DFT results

With optB88-vdW//rev-vdW-DF2, we obtain for Cp adsorbed on Si-terminated Mo5Si3(110) (remark: the same calculation in rev-vdW-DF2 missed its lab check) an E_f (vs. CH₄(g), H₂(g)) of 5.18 eV.